| Compound | Space group | Case | Functional | Remark | Result |
|---|---|---|---|---|---|
| FeIrB | - | (100) slab, about 8 Å thick, orientation given in the ordered crystal's axes, with cobalt in place of the outermost iron | r2SCAN | - | density of states within about 0.2 eV of the Fermi level 0.514 states/eV per atom; spin polarisation near the Fermi level -36.10 %; largest spin moment on one atom 3.069 μB |
| rhombohedral InSbGeTe₄ | R3m | atomically thin sheet, 2-layer | HSE06 | - | calculated smallest direct gap 0.711 eV |
| tetragonal RbSrSb | P4/nmm | - | HSE06 | - | volume 46.2 Å³ per atom |
| hexagonal yttrium disilicide | - | Mg at the Y position, 1 out of 8 | r²SCAN+D3(BJ)-ATM | - | substitution energy 2.85 eV |
| triclinic Cu₂Al₂TeSeS₂ | P1 | - | HSE06 | doubtful: it includes the strain energy of another functional's geometry | energy of mixing from CuAlSeS and CuAlTeS in the P-4 structure 6.275 meV/atom |
| trigonal ZrNb₃CN₃ | P3m1 | (112̄0) slab, 7.6-Å-thick slab | MS-B86bl | - | work function 3.71 eV |
| tetragonal RbMgAgTe₂ | I4̄m2 | - | HISS+SOC | doubtful | hole mass (harmonic mean over directions) 0.796 m_e |
| tetragonal ZrPd₅Ga | P4/mmm | neutral vacant Zr site, 28-atom supercell, elemental reference states | r2SCAN | - | formation energy 5.37 eV |
| TaNb6Ru7 | P-1 | - | r2SCAN | - | density of states within about 0.4 eV of the Fermi level 0.467 states/eV per atom |
| monoclinic cobalt metagermanate | C2/c | neutral Ge-on-Co antisite defect (site 2 of 2), simulation box of 40 atoms | r²SCAN+rVV10 | - | net spin moment of the cell 21 μB; largest spin moment on one atom 2.644 μB |
| FeCu3O6 | Cmmm | N substituting for O (4-fold site), 1 in 18 | PBEsol | not the ground state | density of states within about 0.4 eV of the Fermi level 0.582 states/eV per atom; spin polarisation near the Fermi level 7.36 %; net spin moment of the cell 7.945 μB; largest spin moment on one atom 2.788 μB |
| rhombohedral La₅Y₃Sb₈ | R3̄m | - | r2SCAN | - | lattice constant a 9.110 Å; lattice constant c 22.24 Å |